Simulation summary

Compound & Symmetry & Case & Method & Result \\
\hline
rhombohedral zirconium titanium nitride (ZrTiN2) & R-3m, rhombohedral & external pressure of 20 GPa & DFT-PBEsol & density of states within about 0.2 eV of the Fermi level 0.365 states/eV per atom \\
SbVC2 & P63mc & - & DFT (LDA) & density of states within about 0.2 eV of the Fermi level 0.553 states/eV per atom \\
trigonal europium tin nitride (EuSnN2) & P3m1, trigonal & - & r²SCAN+rVV10 & mean Fermi velocity 1.462 10⁵ m/s; largest spin moment on one atom 6.276 μB \\
zinc-blende SiGe & F-43m, cubic & ε_biax = -1.2% in the (110) plane & PBE+rVV10L & lowest optical phonon at the zone centre (negative if imaginary) 406.2 cm⁻¹ \\
Zn3Se2Te & P-3m1 & on the lattice of Sn3Se2Te & DFT-HSE06 & computed band gap 0.00 eV \\
RuCo & Cmmm & - & DFT-PBEsol & density of states within about 0.2 eV of the Fermi level 1.607 states/eV per atom; mean Fermi velocity 3.244 10⁵ m/s; spin polarisation near the Fermi level -20.48 %; largest spin moment on one atom 1.555 μB; energy relative to the CuPt type structure 227.1 meV/atom \\
orthorhombic SnGeO4 & Cmmm, orthorhombic & - & DFT-HSE06 & computed band gap 2.83 eV \\
orthorhombic copper zinc oxide (Cu3ZnO4) & Pmm2, orthorhombic & - & vdW-DF-cx & density of states within about 0.2 eV of the Fermi level 0.599 states/eV per atom \\